Formula; Case; Method; Remark; Stable charge with the Fermi level at the VBM of Al0.25Ga0.75N [e]; Stable charge with the Fermi level at the CBM of Al0.25Ga0.75N [e]
interstitial H near the interface of Si3N4 with Al0.25Ga0.75N of either polarity; 1.2 Å into the Al0.25Ga0.75N from interface 1, the metal face, (0001), of Al0.25Ga0.75N against Si3N4, bonded to 1 N at charge +1, bonded to 2 Al + 1 Ga at charge -1; HSE; "one site in one model; shallow levels aren't counted; its depth differs with its charge"; 1; -1
Ga dangling bond (backed by three N) with Si in place of the Ga near the interface of Al2O3 on Al0.25Ga0.75N(0001); 0.8 Å into the Al0.25Ga0.75N from interface 1, the Ga face, (0001), of Al0.25Ga0.75N against Al2O3; HSE; "one site in one model; shallow levels aren't counted; the defect moves or rebonds away from this site; its depth differs with its charge"; 2; 0.00